When an O atom (bonded to 1 Ga and 2 Zn; 2.78 Å from the defect) at an O vacancy holding one H (charge +1; as H on metal; the missing O was bonded to 3 Ga; nearest metals Ga at 1.7 Å, Ga at 2.0 Å, Ga at 2.2 Å, Ga at 3.5 Å and Ga at 3.5 Å) in In-Ga-Zn oxide (amorphous, 1:3:2 metal atomic ratio) is calculated with r²SCAN (remark: not checked against measurements; a learned potential made the glass; without the cell's charged background, about 0.2 eV higher per unit of positive charge; with the core hole its sign may differ), the initial-state O 1s binding-energy shift (relative to its element's mean in the defect-free film) is -0.32 eV and the initial-state O 1s binding-energy shift (relative to the same atom without the defect) is 0.40 eV.

When a Ta_{Al} center in wurtzite aluminium nitride (with the pure elements as reservoirs) is calculated with HSE (remark: a hybrid suits this metal reservoir poorly; not checked against measurements), the formation energy with Fermi level in mid gap is 2.72 eV, the most stable charge with Fermi level in mid gap is 2 e, the formation energy with Fermi level at valence band top (charge +2) is -2.88 eV, the formation energy with Fermi level at valence band top (charge +1) is 0.46 eV, the formation energy with Fermi level at valence band top (charge 0) is 4.49 eV and the formation energy with Fermi level at valence band top (charge -1) is 9.71 eV.

We ran binary-encounter-Bethe (BEB) theory on Hartree-Fock orbitals with an ωB97M-V threshold on gaseous SiCl(NHMe) (name: chloro(methylamido)silicon) (remark: not checked against measurements) and found that its peak total electron-impact ionization cross section is 11.3 Å² and its electron energy at the peak of the ionization cross section is 69 eV.

We ran ωB97X-D3(BJ) on gaseous MoMe6 (name: hexamethylmolybdenum) and found that its shortest Mo-C distance (center to ligand) is 2.109 Å, its longest Mo-C distance (center to ligand) is 2.163 Å, its smallest C-Mo-C angle is 75 degrees and its largest C-Mo-C angle is 135 degrees.

We ran r2SCAN+rVV10//rev-vdW-DF2 on the reaction TaH2(Cp)* → TaH2* + (Cp)* on Si-terminated TaSi2(10-12) (remark: this method puts whole depositions too far uphill; the surface itself rearranges) and found that its reaction energy (each species adsorbed separately) is 2.05 eV.

When an O atom (bonded to 3 In at 2.11 to 2.14 Å) in In₂O₃ (amorphous) (defect-free, quenched sample 1) is calculated with LAK on r2SCAN geometries (remark: such values missed their lab check; a learned potential made the glass), the quadrupole coupling C_Q of ¹⁷O is 4.53 MHz.

We ran ωB97M-V/SMD//B3LYP-D4 with no outer waters on the aqueous conversion of [Mn(NH3)3(OH)(H2O)]⁺ (trigonal bipyramidal, sextet) to [Mn(NH3)3(OH)]⁺ (tetrahedral, sextet) (balanced by liquid water) (remark: not checked against measurements) and found that its standard Gibbs energy change at 25 °C is -0.6 kJ/mol.

When an O atom (bonded to 1 In and 3 Zn; 3.52 Å from the defect) at an O vacancy holding one H (charge -1; as H on metal; the missing O was bonded to 1 In and 3 Zn; nearest metals In at 1.4 Å, Zn at 1.8 Å, Zn at 2.1 Å, Zn at 2.7 Å and Zn at 3.3 Å) in a-In-Zn-O (cation ratio In:Zn = 1:3) is calculated with HSE06 on r2SCAN geometries (remark: such values missed their lab check; a learned potential made the glass; it may ionize in a larger cell; metals trap two of the electrons, and in HSE06 such forms are almost never as stable as charge +1; the sign means little, as η is near 1), the quadrupole coupling C_Q of ¹⁷O is -2.48 MHz.

When the reaction Ni(dmap)* → Ni(CH3N(CH3)CH2C(CH3)O)* + H* on Ni/Si-terminated NiSi(010) (axes b < a < c) (dmap: 1-dimethylamino-2-propoxide) is calculated with optB88-vdW//rev-vdW-DF2 (remark: this method puts whole depositions too far uphill), the reaction energy (each species adsorbed separately) is 0.18 eV.

We ran GGA-PBEsol on a single Cu adatom on graphene under 3% of biaxial tension (remark: the same calculation in r2SCAN+rVV10 missed its lab check on barriers) and found that its hopping diffusion barrier in the easiest direction is 0.029 eV.

When the reaction Hf(NMe2)4 → Hf(NMe2)3* + NMe2* (Hf(NMe2)4 = tetrakis(dimethylamido)hafnium) at a full inhibitor layer of (dimethylamino)trimethylsilane (bound by SiMe3(NMe2) → SiC5H14N* + ½ H2; 2.0 per nm²) on bare Co(0001) (1.47 nm² cell, gas at 10 Pa) is calculated with transition-state theory on rev-vdW-DF2//r2SCAN+rVV10 (remark: not checked against measurements; a structure isn't fully relaxed; from a constrained structure, not a true saddle; the final products' energy is unknown; the inhibitors move aside, over an unknown barrier; with estimated vibrations), the log10 of the net rate per site in s⁻¹, ignoring competing reactions (150 °C) is -25.5, the log10 of the net rate per site in s⁻¹, ignoring competing reactions (250 °C) is -21.7 and the log10 of the net rate per site in s⁻¹, ignoring competing reactions (350 °C) is -19.0.

When the aqueous GaCl₂(H₂O)-PH₂ + OH⁻ reaction (Ga–P cleavage, GaP cluster model) (3 further explicit waters, etchant at 1 mol/L, hydrolysis) is calculated with r2SCAN-D4/SMD//B3LYP-D4 (remark: this method missed its lab check; the metal has fewer neighbors than in many solids, so may react far more easily than its film; the metal may hold too few waters; ωB97M-V's barriers on metals are below measured ones), the Gibbs energy barrier at 25 °C (largest rise from the reactants or any minimum reached first) is 103.0 kJ/mol and the log10 of the Eyring rate per bond in s⁻¹ (25 °C, 1 mol/L of etchant) is -5.2.